Calculations on monoclinic TiMo6 (#12) with DFT (PBEsol) yield a mean density of states in a window of roughly ±0.4 eV centred on E_F of 0.547 states/eV per atom.
Calculations on a neutral Au antisite on the Zn site (AuZn) in rhombohedral MgScAu4Zn2 (#166) (supercell size: 32 atoms) with DFT (PBEsol) yield a mean density of states in a window of roughly ±0.4 eV centred on E_F of 0.336 states/eV per atom.